Formula, Symmetry, System, Functional, Remark, Result
triclinic Tl₂AuI₃Br₂, "P1̄, #2", -, evGW0@r2SCAN, -, computed smallest direct gap 1.273 eV
Zn2SnSe4, I-42m, -, evGW0@PBEsol, -, computed smallest direct gap 1.808 eV
monoclinic AuCdAlTe₃, "Cm, #8", -, MVS, -, computed smallest direct gap 1.306 eV
trigonal K₃BiAs₆Se₁₂, "P3̄, #147", -, HSE06, -, computed smallest direct gap 2.159 eV
tetragonal Li₄UO₅, "I4/m, #87", -, DD-r2SCANH, -, computed smallest direct gap 5.073 eV
monoclinic TlH₂N, "P2₁/m, #11", -, mBJ, -, computed smallest direct gap 1.956 eV
Pb2Hf7O16, R-3, -, MN12-SX, -, computed smallest direct gap 4.891 eV
rhombohedral BaBiO₃, -, under +2.4% shear between [0001] and [112̄0], HSE06, "doubtful: the cells may differ in a second way, such as a distortion that only some of them made, so their differences needn't come from the stated change", computed smallest direct gap 2.013 eV; E_strained − E_unstrained 0.592 meV per atom
Ca6SnSiO2, P4/mmm, +1.2% biaxial strain in the (110) plane, HSE06, -, computed smallest direct gap 0.364 eV
distorted-rutile NbO₂, "I4₁/a, #88", -, DSH, -, computed smallest direct gap 1.699 eV
moschelite (HgI), -, 0.5 GPa, M06-SX, -, computed smallest direct gap 2.814 eV
rhombohedral Ga₂Al₅As₂Sb₅, "R3m, #160", -, HSE06, -, computed smallest direct gap 0.943 eV
rhombohedral Cd₅Zn₃Se₆Te₂, "R3m, #160", -, HSE06, -, computed smallest direct gap 0.621 eV
hexagonal CaAgBi, "P6₃mc, #186", -, HSE06, -, computed smallest direct gap 0.208 eV
monoclinic InAl₅P₂Sb₄, "Cm, #8", -, HSEsol, -, computed smallest direct gap 0.936 eV
tetragonal In₃Ga₂Sb₅, "I4̄m2, #119", -, HSE06, -, computed smallest direct gap 0.310 eV
monoclinic AuZnI₃, "C2/m, #12", -, HSEsol, doubtful: the cell's symmetry or starting geometry may have kept it from a lower structure, computed smallest direct gap 1.748 eV; median energy of optical excitations 6.036 eV
triclinic C₆H₄F₈N₂O₆, "P1̄, #2", +1.6% (100) biaxial strain, HISS, -, computed smallest direct gap 7.388 eV
Cd2Nb2O7, C2/m, -, PBEsol, -, computed smallest direct gap 3.182 eV
C28H24N2O4S4, P-1, -, revPBE0, -, computed smallest direct gap 2.635 eV
orthorhombic Pb₄SSeTe₂, "Imma, #74", under +1.5% shear between [010] and [001], r2SCAN, -, computed smallest direct gap 0.810 eV
monoclinic Mg₆S₂Se₃Te, "Pm, #6", -, PBEsol, -, computed smallest direct gap 1.702 eV
monoclinic C₈H₇NO₂, "P2₁, #4", -, HSE06+D3(BJ), -, computed smallest direct gap 3.466 eV
hexagonal MgS, "P6₃mc, #186", initial symmetry P63mc, r2SCAN-L, -, computed smallest direct gap 3.959 eV
tetragonal Sr₃HfTiO₇, "I4mm, #107", "under biaxial strain of +2.25% in the (110) plane, other dimensions fixed", WC, -, computed smallest direct gap 2.046 eV
monoclinic In₃Ga₄P₆As, "Cm, #8", -, PBEsol, -, computed smallest direct gap 0.890 eV
monoclinic Si₅GeN₈, "Cc, #9", -, HSE06@PBE, -, computed smallest direct gap 5.823 eV
Hf2Zr2S7Se, P3m1, -, HSE03, -, computed smallest direct gap 1.666 eV; median energy of optical excitations 5.014 eV
monoclinic C₂H₆Br₂SSe, "P2₁/c, #14", 1 GPa, r2SCAN+D3(BJ)-ATM, -, computed smallest direct gap 2.528 eV
tetragonal NaAgZnSnS₄, "I4̄, #82", "under biaxial strain of +3% in the (100) plane, other dimensions fixed", r2SCAN, -, computed smallest direct gap 1.212 eV
triclinic BiSe₂, "P1̄, #2", 3 GPa, HSE12+SOC, -, computed smallest direct gap 0.412 eV; hole conductivity effective mass (directional harmonic mean) 0.162 m_e
tetragonal Pb₄HgSeTe₄, "I4/mmm, #139", -, WC, doubtful: the gap is so narrow that the bands may be crossed or inverted, computed smallest direct gap 0.842 eV